Simulation summary

According to r2SCAN, Ba8Bi15TaO48 (space group P312) has a magnetic moment per atom of 0.00 Bohr magnetons per atom.
According to HSE06, CdZn2Te3 (space group Cc) has a magnetic moment per atom of 0.00 Bohr magnetons per atom.
According to r2SCAN+rVV10, Sr2Au2Hg intermetallic (space group P4/mbm) has a magnetic moment per atom of 0.00 Bohr magnetons per atom.
According to r2SCAN, Sr7Mo4O19 (strontium molybdenum oxide) (space group C2/m) has a magnetic moment per atom of 0.00 Bohr magnetons per atom.